crystal, case, method, remark, result
a free-standing (100) film of 6 cation layers cut from polar orthorhombic (Pca21) HfO2, "polar axis c, with 3 H2O taken up on each face per 25 Å² cell", one-shot HSE06 on r2SCAN+rVV10 orbitals and geometries, not checked against measurements; some molecules are loosely bound and turn easily; sensitive to the arrangement of H; the k-mesh can miss a band edge, surface ionization potential on the side where the vacuum level lies higher 7.33 eV; ionization potential (IP) at the face with the lower vacuum level 7.29 eV; E_vac − E_CBM at the surface with the higher vacuum level 1.03 eV; lower-vacuum-level-side electron affinity 0.99 eV; computed VBM–CBM gap (counting any surface states) 6.3 eV
polar o-phase (Pca21) ZrO2 (111) film with 2 layers of metal ions and vacuum on both sides, "P along [001], double-sided H2O adsorption (4 per face) with 1 H⁺ removed at P+ and re-adsorbed at P−, all per 46 Å² cell", r2SCAN+rVV10, not checked against measurements; some molecules are loosely bound and turn easily; sensitive to the arrangement of H; the k-mesh can miss a band edge, ionization potential (IP) on the positive-polarization side 6.22 eV; ionization potential (IP) of the negative polar face 5.57 eV; χ (P⁺ surface) 1.64 eV; χ (P⁻ surface) 0.99 eV; computed VBM–CBM gap (counting any surface states) 4.6 eV
vacuum-separated Hf0.5Zr0.5O2 (100) slab containing 8 cation planes and constructed from the tetragonal structure (space group P42/nmc), "indexed with a = 3.6 Å, b = 3.6 Å, c = 5.2 Å, alternating Hf/Zr layers, no adsorbates", r2SCAN+rVV10, "not checked against measurements; the film left that phase as it relaxed, and what it became depends on the search; the k-mesh can miss a band edge", mean ionization potential (IP) of the top and bottom surfaces 5.97 eV; electron affinity averaged over both surfaces 1.93 eV; computed VBM–CBM gap (counting any surface states) 4.0 eV